reduced-density amorphous InGaZnO$_4$ (ρ = 5.53 g cm⁻³), O atom (of a hydroxyl; neighbours Ga at 2.03 Å (which has 5 O), In at 2.08 Å (4 O); H at 0.981 Å; 0.98 Å from the defect) at interstitial H (charge +1; as a hydroxyl; nearest metals Ga at 2.4 Å, In at 2.7 Å, Ga at 2.8 Å, Zn at 2.9 Å and In at 3.5 Å)
functional: LAK ΔSCF on r²SCAN geometries
remark: a learned potential made the glass; without the cell's charged background, about 0.2 eV higher per unit of positive charge
O 1s chemical shift in binding energy, referenced to the average of all O sites in the defect-free film: 2.15 eV